First-principles data

At the DFT-PBEsol level, In$_{5}$P$_{2}$AsSb$_{2}$ (11-20) in R3m, #160 (t$_{film}$ = 6.5 Å) shows a valence band maximum below the vacuum level of 4.91 eV.